Compound, Symmetry, System, Theory, "Near-Fermi-level density of states (DOS, window half-width ≈ 0.2 eV) [states/eV per atom]"
VRuO4, "Cmmm, no. 65", +2% biaxial strain parallel to (001), PBEsol+U, 0.557